First-principles data

1. Cl$_4$CsH$_2$Rb [I422], (100) face, 14.3 Å thick layer: DFT-r2SCAN conduction band minimum below the vacuum level 1.2 eV
2. Hg$_2$MgSSe$_2$ [Cmc2$_1$], (010) face, 3.6 Å thick layer: DFT-HSE06 conduction band minimum below the vacuum level 3.7 eV
3. CoPS [Pmn21], (110) surface, 13.3 Å film: HISS conduction band minimum below the vacuum level 4.6 eV
4. Ag$_6$TeO$_6$ (silver orthotellurate) [R$\bar{3}$], (11$\bar{2}$0) face, 10.3 Å thick layer: DFT-r2SCAN conduction band minimum below the vacuum level 4.7 eV
5. Bi$_2$F$_8$Ni, two-dimensional (2D) nanosheet: DFT-PBEsol conduction band minimum below the vacuum level 6.1 eV
6. BrCl$_2$RbSr [P4/mbm], (101) face, 9.4 Å thick layer: DFT (LDA) conduction band minimum below the vacuum level 3.0 eV
7. Cd2Zn3SSe4 [C2], (100) surface, 13.7 Å film: HISS conduction band minimum below the vacuum level 4.2 eV
8. FLuO$_3$Se [P2$_1$/m], (010) face, 6.9 Å thick layer: DFT-HSE06 conduction band minimum below the vacuum level 1.7 eV
9. S$_4$Sb$_6$Te$_5$ [C2/m], two-dimensional (2D) nanosheet, 2-layer stack: MS-B86bl conduction band minimum below the vacuum level 4.6 eV
10. barium silver bismuth sulfide (BaAgBiS₃) [#11], (010) surface, 8.2 Å film: optB88-vdW conduction band minimum below the vacuum level 3.4 eV
11. Na3LiWO5 [P-1], (110) surface, 8.7 Å film: r2SCAN+D3(BJ) conduction band minimum below the vacuum level 1.4 eV
12. Na3H2I, (100) film, about 9 Å thick (on the ordered crystal's own axes), with K for the outermost Na: DFT-r2SCAN conduction band minimum below the vacuum level 0.6 eV
13. TaO$_2$ (tantalum dioxide) [P2$_1$/c], (001) face, 5.1 Å thick layer: r2SCAN+rVV10 conduction band minimum below the vacuum level 3.8 eV
14. Mn$_2$S$_6$Ti, neutral manganese vacancy (VMn) in a sheet, 27-site supercell: DFT (LDA) conduction band minimum below the vacuum level 5.7 eV
15. MgSb$_2$Sr$_2$ [Cmc2$_1$], (110) face, 9.2 Å thick layer: r2SCAN+rVV10 conduction band minimum below the vacuum level 2.2 eV
16. Sr2CaBN3 [P4/mmm], (110) surface, 10.4 Å film: DFT-r2SCAN conduction band minimum below the vacuum level 1.4 eV